First-principles data

formula; symmetry; case; theory; work function [eV]
AuCu5; P-62m; (10-10) surface plane, d_slab = 15.6 Å; DFT (r2SCAN); 4.41